Computed values

Q: What does HSE06 on r2SCAN geometries give for W on Si's site at the perfect screw dislocation in Si (Fd-3m) (Burgers vector 1/2⟨110⟩, line along ⟨110⟩, core structure: glide set, reconstructed with a double period, one defect per 15.4 Å of line) (remark: the same calculation in r2SCAN missed its lab check)?
A: The binding energy to the dislocation (positive if they attract, Fermi level 0.22 eV above the valence band) is 1.06 eV and the binding energy to the dislocation (positive if they attract, Fermi level 0.95 eV above the valence band) is 1.10 eV.

Task: estimate the HISS result for an O vacancy with added N near the interface of amorphous HfO2 on amorphous In2O3 (2.0 Å into the amorphous HfO2 from interface 1) (remark: one site in one model; a metastable level in HSE06; includes a wider rearrangement of the stack; the same calculation in HSE06 missed its lab check).
Answer: transition level above valence band of amorphous In2O3 (+2/+1) 2.57 eV

Task: estimate the LDA result for the polar Pca2₁ phase of Hf₀.₅Zr₀.₅O₂ with 3.12 cat.% Ba and compensating vacancies on 1.56% of O sites ((001) film at +1% biaxial strain, one quasi-random Zr16Hf15BaO63 cell, uniform polarization reversal through the tetragonal structure) (remark: the same calculation in r2SCAN+rVV10 missed its lab check; the tetragonal structure is distorted; real films switch at far lower fields).
Answer: intrinsic coercive field from the path's steepest slope (forward) 12.9 MV/cm and intrinsic coercive field from the path's steepest slope (backward) 6.6 MV/cm

Task: estimate the HSE06 result for Cr migration by the interstitial mechanism in wurtzite BeO (P63mc) (path: the lowest for long-range travel within one plane, charge +3) (remark: not checked against measurements).
Answer: migration barrier 2.11 eV

Q: What does LAK on r2SCAN geometries give for an O atom (bonded to 1 In and 3 Ga; to 3 Ga without the defect; 3.11 Å from the defect) at interstitial H (charge -1; as a hydroxyl; nearest metals Ga at 2.5 Å, Ga at 2.5 Å, Ga at 2.5 Å, Ga at 2.6 Å and In at 2.8 Å) in amorphous In-Ga oxide (In:Ga = 1:2) (remark: such values missed their lab check; a learned potential made the glass; metals trap two of the electrons, and in HSE06 such forms are almost never as stable as charge +1; includes a lasting rearrangement of the glass)?
A: The quadrupole coupling C_Q of ¹⁷O is -2.35 MHz.

Task: estimate the LAK on r2SCAN geometries result for a Zn atom (bonded to 3 O; to 4 O without the defect; 1.59 Å from the defect) at an O vacancy with one H 2.9 Å away (charge -1; as H on metal; the missing O was bonded to 4 Zn; the metals nearest to the vacant site are Zn at 1.5 Å, Zn at 1.6 Å, Zn at 1.8 Å, Zn at 2.3 Å and Zn at 3.2 Å) in a-In-Zn-O (cation ratio In:Zn = 1:2) (remark: such values missed their lab check; a learned potential made the glass; it may ionize in a larger cell; metals trap two of the electrons, and in HSE06 such forms are almost never as stable as charge +1).
Answer: quadrupole coupling C_Q of ⁶⁷Zn -17.8 MHz

Q: What does r2SCAN on r2SCAN+rVV10 geometries give for a C atom (bonded to 3 H and C; one of 6 alike) of intact adsorbed SiH2(NHtBu)2 on 1 ML H(fcc)/Ru(0001) (coverage 0.63 per nm²) (remark: at best metastable, as a reacted form is lower; the hole is probably overscreened in this small cell; a charge-transfer final state, so the main line may lie higher)?
A: The Bader charge of C (with the core hole, counting its charge) is -1.09 e and the adsorbate's gain of Bader electrons with the core hole (which overstates the charge transfer) is 0.40.

Task: estimate the PBEsol ΔSCF on r2SCAN geometries result for Sn on the Ga site complexed with a H interstitial defect (Sn_Ga–Hᵢ) in beta-gallia (charge 0, on the Ga site with 6 O at 1.94 to 2.07 Å, atom: Sn with 6 O at 2.02 to 2.12 Å, part of the defect) (remark: such values missed their lab check, which had only other elements).
Answer: core-level Sn 3d binding-energy shift (relative to Sn on Ga's site at charge +1) -0.36 eV

Task: estimate the ωB97M-V/SMD//B3LYP-D4 result for Hf-O bond breaking by H₂O₂(aq), without O-O scission, in HfO₂ modeled as a HfF₃-OHf(OH)₃ cluster (3 further explicit waters, etchant at 1 mol/L, a path on which the metal first binds the new group) (remark: this method missed its lab check; includes the metal's uptake of water; the metal may hold too few waters; forms with a further bridge, which can be much lower, were left out).
Answer: electronic energy of the reactant complex relative to the separated reactants -180.1 kJ/mol, electronic energy of the first transition state relative to the separated reactants (Hf-O forms) -154.4 kJ/mol, electronic energy of the first intermediate relative to the separated reactants (with the bond whole and a new group other than water on the metal) -194.5 kJ/mol, electronic energy of the second transition state relative to the separated reactants (H transfer) -188.8 kJ/mol, electronic energy of the second intermediate relative to the separated reactants (with the bond whole and a new group other than water on the metal) -215.6 kJ/mol and electronic energy of the third transition state relative to the separated reactants (H transfer) -207.9 kJ/mol

Q: What does HSE06 give for Ir on B's site in BN (F-43m) (with the pure elements as reservoirs) (remark: a hybrid suits this metal reservoir poorly; not checked against measurements)?
A: The formation energy with Fermi level in mid gap is 12.79 eV, the most stable charge with Fermi level in mid gap is 0.00 e, the formation energy with Fermi level at valence band top (charge +2) is 8.46 eV, the formation energy with Fermi level at valence band top (charge +1) is 10.04 eV, the formation energy with Fermi level at valence band top (charge 0) is 12.79 eV and the formation energy with Fermi level at valence band top (charge -1) is 16.53 eV.

Q: What does RPBE//rev-vdW-DF2 give for the reaction W(CH3)6* → W(CH2)(CH3)5* + H* on Si-terminated tetragonal WSi2(112) precovered with 14.5 Si per nm² (1.24 nm² cell) (remark: an adsorbed state may be short-lived; the search may have missed a lower arrangement of the layer; a lower path, on which other bonds change too, may exist; the barrier may be too low, as DFT didn't follow the whole path; the reactant is unbound in this method, so this means little)?
A: The activation barrier from the adsorbed reactant is 1.43 eV.

Q: What does HSE06 give for Cl on the O site complexed with Hf on the Al site (ClO–HfAl) in alpha-aluminium oxide (charge +1, spin 1/2, about C1 symmetry, nucleus: Cl with 3 Al at 2.13 to 2.27 Å and 1 Hf at 2.37 Å, part of the defect, 2.37 Å from the atom with the most spin) (remark: the isotropic part lacks core polarization; in a test radical the isotropic part was over 25% off the all-electron value)?
A: The isotropic ³⁵Cl hyperfine coupling a is -1.00 MHz and the axial ³⁵Cl hyperfine coupling b (A∥ = a + 2b) is 1.37 MHz.

Q: What does HSE06 on r2SCAN geometries give for the recoil ejection of Al from the surface of (101̄0) face of AlN with no adsorbed species (kick 25° from the outward normal at a random open azimuth to the Al atom, which has 3 Al-N bonds to the surface and lies 0.21 Å below the highest atom, 0.93 nm² cell at 0 K) (remark: not checked against measurements)?
A: The frozen-atom removal energy (to take neutral Al far away with every atom frozen) is 11.79 eV.

Q: What does r2SCAN-D4/SMD//B3LYP-D4 give for Si-O bond cleavage in Si(OH)₂-O of ring Si(OH)₂O(SiH₂O)₃ by H₂PO₄⁻ in water (SiO₂ cluster model) (3 further explicit waters, etchant at 1 mol/L, associative path) (remark: this method missed its lab check)?
A: The Gibbs energy barrier at 25 °C (largest rise from the reactants or any minimum reached first) is 64.9 kJ/mol and the log10 of the Eyring rate per bond in s⁻¹ (25 °C, 1 mol/L of etchant) is 1.4.

Q: What does HSE06 give for Co on the Sn site (CoSn) in rutile tin(IV) oxide (charge +1, spin 1, about C2v symmetry, nucleus: Sn with 6 O at 2.03 to 2.28 Å, 3.92 Å from the atom with the most spin, mean of 2 alike) (remark: the ground state is unsure)?
A: The net spin on the atom (in its Voronoi cell) is -0.006 electrons, the net s spin on the atom (in its PAW sphere) is -0.002 electrons, the net p spin on the atom (in its PAW sphere) is -0.005 electrons, the net d spin on the atom (in its PAW sphere) is -0.003 electrons and the net f spin on the atom (in its PAW sphere) is 0.001 electrons.

Task: estimate the ωB97M-V/SMD//B3LYP-D4 with no outer waters result for the aqueous conversion of [Pt(C3H2O4)(OH)2(H2O)2] (octahedral, singlet, ligand bound by 2 carboxyl O) to [Pt(C3H3O4)(OH)3(H2O)2] (octahedral, singlet, ligand bound by 1 carboxyl O, protonated at carboxyl O) (balanced by liquid water; ligand, in any protonation state: malonate) (remark: not checked against measurements).
Answer: standard Gibbs energy change at 25 °C 16.6 kJ/mol